We ran DFT-r2SCAN on Ir$_3$NiY$_2$(21-31) (R-3m) (non-spin-polarized) and found that its specific surface energy is 2.01 J m-2.
We ran DFT-r2SCAN on Sr8CdMn3Ge8O4S24 (I-4) and found that its shear modulus is 20 GPa and its E is 52 GPa.
When the Fe interstitial in CdCuAgGeSe$_4$ (I-4) is calculated with r2SCAN, against HSE06's band edges, the deepest defect level measured from the nearest band edge is 0.36 eV.
We ran r2SCAN+rVV10 on a (11-24) slab of niccolite (NiAs) (non-spin-polarized) and found that its workfunction is 5.02 eV.
We ran a search for surface states (r2SCAN+rVV10) on ZnGeAsP (Cc) (face: (0 1 0)) (remark: may differ on a face or cut of like energy) and found that its calculated portion of the bandgap spanned by surface states is 0.56 eV, its calculated energy by which filled surface states extend into the bandgap is 0.00 eV and its calculated extent of unoccupied surface states into the band gap is 0.56 eV.
We ran RPA, on RPBE's structures on Hf$_2$CN(10-14) (R-3m) and found that its RPA adsorption energy of CO is -0.47 eV.
We ran DFT-HSE06 on low-pressure Mg$_3$BN$_3$ and found that its calculated direct gap E$_g$^dir is 2.53 eV.
When Ba3Ga2O6 (C2/c) is calculated with DFT-r2SCAN, the bulk modulus K is 71 GPa.